Computed values

Within r2SCAN+rVV10, the reaction O-H* + Ti(NMe2)4 → O-Ti(NMe2)3* + HNMe2 (first ligand exchange) on Si(100)-(2×1), with one OH and one H on each dimer, and every OH on the same side of the row (1.18 nm² cell) is found to have a d_Ti–O (newly formed bond, final state) of 1.82 Å.